{"compound": "the reactant complex of the gas-phase ligand exchange Ru(Me-amd)2(CO)2 + BH3 → RuH(Me-amd)(CO)2 + BH2N(C(CH3)(NCH3))(CH3)", "system": "singlet; Me-amd: N,N'-dimethylacetamidinate", "method": "ωB97X-D3(BJ)", "d(Ru–N) for the bond broken by the reaction [Å]": 2.09, "Mayer bond order of the reaction's scissile Ru–N bond": 0.83, "d(B–H) for the bond broken by the reaction [Å]": 1.22, "Mayer bond order of the reaction's scissile B–H bond": 0.93, "Ru-H internuclear distance for the bond formed in going from reactants to products [Å]": 3.29, "Mayer bond index of the Ru-H bond that the reaction creates": 0.00}
{"compound": "layered hexagonal (held flat) AlN with Mg on 8.33% of the cation sites and Zr on 8.33% of the cation sites", "system": "stress-free, one quasi-random Al40Mg4Zr4N48 cell", "method": "LDA", "remark": "not checked against measurements", "energy relative to the wurtzite phase [meV per formula unit]": 112.0}
{"compound": "amorphous HfO2 with 6.7 OH per nm²", "system": "surface Hf atom (bonded to 6 O, and to Cl of the adsorbate; 3.3 Å below the adsorbate-free surface's top heavy atom; one of 2 alike) beside intact adsorbed ZrCl4, coverage 0.84 per nm²", "method": "r2SCAN ΔSCF on r2SCAN+rVV10 geometries", "remark": "its lab check passed, but had no case like this; one small patch, and a learned potential made the glass; a bond of the surface opens; less sure for a transition metal in a compound", "XPS chemical shift of Hf 4f7/2 from the substrate component [eV]": 0.17, "initial-state Hf 4f7/2 chemical shift referenced to the substrate signal [eV]": 0.18, "final-state (screening) contribution to the Hf 4f7/2 binding energy shift from the substrate line [eV]": -0.01}
{"compound": "one Pb atom on a suspended graphene membrane with a four-atom pore made by removing one C and the three atoms bonded to it", "system": "at the highest point of the minimum-energy path through the sheet", "method": "r2SCAN+rVV10", "out-of-plane distance from the centre plane of the sheet [Å]": 0.35, "Pb Bader charge [e]": 1.12, "Hirshfeld spin population of Pb, N↑ − N↓ [Bohr magnetons]": 0.00, "total magnetization [Bohr magnetons]": 0, "d_min(Pb–C) [Å]": 2.29, "distortion energy of the sheet [eV]": 4.10}
{"compound": "(0001) surface of β-Si3N4 bearing 6.0 NH2 and 6.0 NH per square nanometer", "system": "band of the antisymmetric N-H stretch of weakly hydrogen-bonded NH2 bonded to Si (one mode per cell) at the reacting site after the step N-H* + SiMe2(NMe2)2 → N-SiMe2(NMe2)* + HNMe2, 1.5 nm² supercell", "method": "PBEsol", "remark": "such values missed their lab check in r2SCAN+rVV10; the product may have lower forms", "harm. freq. [cm-1]": 3515}
{"compound": "SiBrCl(a) → SiBr(a) + Cl(a) on the Si-terminated (112) face of the tetragonal polymorph of WSi2", "method": "RPBE//rev-vdW-DF2", "activation energy from the adsorbed reactant [eV]": 0.32}
{"compound": "the gas-phase ion-pair formation e⁻ + Ni(OH)2 → Ni(OH)⁺ + OH⁻ + e⁻", "method": "PBE0-D3(BJ)//ωB97X-D3(BJ)", "remark": "not checked against measurements", "thermodynamic threshold (T = 0 K) [eV]": 10.76}
{"compound": "amorphous InGaZnO4 of low density (4.75 g/cm³)", "system": "24 In atoms, defect-free, quenched sample 4", "method": "LAK on r2SCAN geometries", "remark": "such values missed their lab check, which had only other elements; a learned potential made the glass", "absolute indium-115 quadrupolar coupling C_Q averaged over all indium atoms [MHz]": 227, "average absolute ¹¹⁵In NQCC (C_Q) across the 4 sites bonded to 4 O atoms [MHz]": 253, "average absolute ¹¹⁵In NQCC (C_Q) across the 19 sites bonded to 5 O atoms [MHz]": 226}
{"compound": "interstitial oxygen in amorphous indium gallium zinc oxide (In:Ga:Zn = 1:4:1)", "system": "at a site where it rests at charge 0 as a peroxide ion, with O bonded to Zn at 1.96 Å, Ga at 2.08 Å, and O bonded to Ga at 1.88 Å, Zn at 2.08 Å", "method": "r2SCAN", "remark": "a learned potential made the glass; not checked against measurements, and a related check on crystals missed; a single hole may be bound too weakly; one site in one model", "acceptor level (0/1-) below E_c [eV]": 0.59, "double acceptor level (1-/2-) below E_c [eV]": 0.68, "acceptor level (0/1-) above E_v [eV]": 1.30, "double acceptor level (1-/2-) above E_v [eV]": 1.20}
{"compound": "amorphous 2:1:1 indium-gallium-zinc oxide", "system": "O atom (neighbours Ga at 1.92 Å (which has 5 O), In at 2.02 Å (5 O), In at 2.03 Å (6 O); 3.75 Å from the defect) at an O vacancy (charge 0; the missing O was bonded to 2 In, 1 Ga and 1 Zn; nearest metals Zn at 1.4 Å, In at 2.3 Å, In at 2.4 Å, Ga at 2.4 Å and Zn at 3.5 Å)", "method": "r2SCAN with a full core hole", "remark": "such values missed their lab check; a learned potential made the glass; it may ionize in a larger cell", "change in oxygen K-edge X-ray absorption onset energy from that of the same atom without the defect [eV]": -0.37, "defect-induced shift of the same atom's O K-edge absorption centroid [eV]": 0.42}
{"compound": "monoclinic Ga2O3", "system": "Ga interstitial (Ga_i), charge +3, on the Ga site with 6 O at 1.94 to 2.08 Å, atom: O with 4 Ga at 1.87 to 2.18 Å, 1.9 Å from the defect", "method": "PBEsol ΔSCF on r2SCAN geometries", "remark": "such values missed their lab check", "O 1s XPS chemical shift vs. the equivalent site in the defect-free crystal [eV]": 1.28, "O 1s core-level binding energy shift relative to the average over O sites in the perfect crystal [eV]": 1.39}
{"compound": "In-Ga-O in the amorphous phase (In:Ga at. ratio 3:1)", "system": "Ga atom (bonded to 4 O at 1.81 to 1.88 Å), defect-free, melt-quenched sample 2", "method": "LAK on r2SCAN geometries", "remark": "such values missed their lab check; a learned potential made the glass", "quadrupole interaction constant C_Q of the ⁷¹Ga nucleus [MHz]": 18.4}
{"compound": "gaseous YPhCl2", "method": "PBE0-D3(BJ)", "dipole moment [D]": 3.83, "HOMO energy level [eV]": -7.51, "computed frontier orbital energy gap [eV]": 5.30, "ZPE [kJ/mol]": 239.1, "standard molar entropy at 298 K [J/(mol K)]": 434, "harmonic IR peak position of the most intense band [cm-1]": 372}
{"compound": "gaseous (SiF3)2O⁻", "system": "doublet, anion of: hexafluorodisiloxane", "method": "ωB97X-D3(BJ)", "remark": "the ion is at best metastable", "Si-F bond length (min.) [Å]": 1.594, "max. Si-F bond distance [Å]": 1.675, "Si-O bond length (min.) [Å]": 1.573, "max. Si-O bond distance [Å]": 1.794}
{"compound": "amorphous SiO2 film surface with an areal OH density of 4.1/nm²", "system": "reaction [C4H9O3P]H* + MoCl5 → [C4H9O3P]MoCl4* + HCl at a full inhibitor layer of butylphosphonic acid (bound by BuPO3H2 + OH* → PC4H10O3* + H2O; 3.4 per nm²), less one molecule per cell,, 1.45 nm² surface unit cell", "method": "rev-vdW-DF2//r2SCAN+rVV10", "remark": "not checked against measurements; a chelated product may be lower; one patch of a glass that a learned potential made; the slab has a lower form", "reaction energy between isolated reactants and isolated products [eV]": 0.00}
{"compound": "amorphous Ta2O5 with 4.7 OH per nm²", "system": "MoO2Cl2 adsorbed on a full inhibitor layer of (dimethylamino)trimethylsilane (bound by SiMe3(NMe2) + H* → SiC3H9* + C2H7N; 3.9 per nm²), 1.27 nm² cell", "method": "optB88-vdW//r2SCAN+rVV10", "remark": "not checked against measurements; one patch of a glass that a learned potential made; the slab has a lower form", "E_ads of the molecule (negative = bound) [eV]": -0.53}